{"formula": "(110)Si/SiO₂ structure", "case": "Si atom (bonded to 1 O at 1.87 Å and 3 Si at 2.34 to 2.38 Å; 2.5 Å from the defect's centre; 0.8 Å into the Si from the interface) at interstitial H (charge +1; 1.2 Å into the amorphous SiO2 from the interface) in a stack", "xc": "r²SCAN ΔSCF on HSE06 geometries", "remark": "atoms' shifts narrowly missed their lab check; one small model of the interface; the frozen core made Si's shifts 12% too large in test molecules", "Si 2p BE shift vs. the same atom without the defect [eV]": 0.77}